DFT results

- Hf0.5Zr0.5O2 in the polar orthorhombic Pca2_1 structure doped with Ge at 6.25% of cation sites and containing uncompensated O vacancies at 1.56% of O sites, 0 GPa, one Hf15Zr15Ge2O63 quasirandom supercell, spatially uniform +P to −P switching, cross-plane oxygen motion through Pbcm: DFT (r2SCAN) (remark: the same calculation in r2SCAN+rVV10 missed its lab check; real films switch at far lower fields) intrinsic coercive field from the path's steepest slope (forward) 16.1 MV/cm, intrinsic coercive field from the path's steepest slope (backward) 16.1 MV/cm